Calculated properties

At the OFR2 level, Re3 S4 Sn1 Te4 [No. 160] shows a N(E) within ~0.4 eV of EF of 0.422 states/eV per atom.
At the PBEsol level, the (100) surface of BaWFeP2 [I-4m2] (3.8 Å film) shows a N(E) within ~0.2 eV of EF of 0.622 states/eV per atom, a spin polarisation in the vicinity of the Fermi level of -1.42 % and a largest atomic spin magnetic moment of 1.953 μ_B.
According to r2SCAN+rVV10, the (11-20) surface plane of hexagonal cesium trichlorovanadate(II) [No. 194] (14.4 Å thick film) (remark: not the ground state) has an E_vac − E_CBM of 2.38 eV.
At the PBEsol level, the (001) surface plane of Ba-Sr compound Ba3Sr [No. 63] (10.3 Å thick film) shows a γ_surf of 0.37 J m⁻².
According to PBEsol, the neutral Pt_B defect in barium strontium platinum boride BaSrPt8B2 [No. 191] (36-atom cell, μi = μi(pure element)) has a formation enthalpy of 3.36 eV.
At the PBEsol level, the Ir_Ru defect (site 2 of 3) in strontium ruthenium oxide Sr6Ru3O14 [No. 143] (on 1 of 6 sublattice sites) (remark: not the ground state; doubtful: two programs disagree under PBEsol) shows a N(E) within ~0.4 eV of EF of 0.419 states/eV per atom, a spin polarisation in the vicinity of the Fermi level of -7.22 %, a total spin magnetic moment of the cell of 10.32 μ_B and a largest atomic spin magnetic moment of 1.545 μ_B.
At the GFN1-xTB (tight binding) level, the Cr_W defect (next to 6 S) in Mo1 S2 Se2 W1 [No. 187] (on 1 of 6 sublattice sites) (remark: doubtful: it relaxed to a cell whose proportions differ from the given one's by over 8%) shows a computed energy of the lowest unoccupied state relative to the highest occupied state of 0.000 eV.
At the optB88-vdW level, S substituting for N (site 1 of 2) in Sc10Ge4N3 [I4/mmm] (1 in 6) shows a N(E) within ~0.4 eV of EF of 0.698 states/eV per atom.
At the LDA level, Cs2 H1 Pb1 Sb1 [No. 11] (remark: doubtful: it includes the strain energy of another functional's geometry) shows a formation energy from the elements of -0.35 eV/atom.
At the LDA level, the (110) surface of ZrRuCoGa [F-43m] (8.6 Å film) shows a N(E) within ~0.2 eV of EF of 0.600 states/eV per atom.
At the r2SCAN level, Cd2 S2 Te1 Zn1 (11-20) [No. 156] (6.2 Å thick film) shows a computed smallest direct gap of 1.974 eV.
At the r2SCAN level, tantalum-site vanadium in tantalum tungsten molybdenum phosphide TaWMoP3 [No. 146] (on 1 of 4 sublattice sites) shows an a-axis length of 5.629 angstrom, a lattice parameter c of 9.626 angstrom, a doped-site bond distance d_avg, averaged over the 6 nearest neighbours of 2.417 angstrom and a change in average atomic volume of -1.319 %.
According to r2SCAN, the neutral V_Rh defect in B2 RhGa (calculated in a cell of 32 atoms) has a N(E) within ~0.4 eV of EF of 0.324 states/eV per atom.
At the r2SCAN level, the Si_As defect (site 1 of 3) in As3 B6 P1 Sb2 [No. 156] (on 1 of 12 sublattice sites) shows an a-axis length of 3.464 angstrom, a lattice parameter c of 17.03 angstrom, a doped-site bond distance d_avg, averaged over the 4 nearest neighbours of 2.058 angstrom and a change in average atomic volume of -0.357 %.
At the r2SCAN+rVV10 level, Co5CuGa4 [P4/mmm] shows a magnetic moment per atom of 0.30 μB/atom.
According to r2SCAN+SOC, the neutral In_Pt defect in Rh-Pt-In compound Rh2PtIn [No. 139] (32-atom cell, μi = μi(pure element)) has a formation enthalpy of -0.70 eV.